Li₂SrSnS₄ (#121), pressure: 3 GPa / DFT-PBE (remark: doubtful) / mean electron mass 0.87 m_e